The reaction O-[C3H9Si]* + NiCp2 → O-Ni(C5H5)* + [C3H9Si]C5H5 (NiCp2 = bis(cyclopentadienyl)nickel) at a full inhibitor layer of (dimethylamino)trimethylsilane (bound by SiMe3(NMe2) + H* → SiC3H9* + C2H7N; 2.8 per nm²), less one molecule per cell, on a-SiO2 with a surface OH coverage of 4.1 per nm² (1.45 nm² cell, gas at 10 Pa) was studied in transition-state theory on HSE06-D3(BJ)//r²SCAN+rVV10 (remark: not checked against measurements; a higher saddle may lie on the way; an unconfirmed saddle; includes a rearrangement of the surface; one patch of a glass that a learned potential made; the slab has a lower form; with estimated vibrations), where its log₁₀ of the net reaction rate per surface site (s⁻¹) at 150 °C, side reactions ignored equals -35.5, its log₁₀ of the net reaction rate per surface site (s⁻¹) at 250 °C, side reactions ignored equals -28.8 and its log₁₀ of the net reaction rate per surface site (s⁻¹) at 350 °C, side reactions ignored equals -24.3.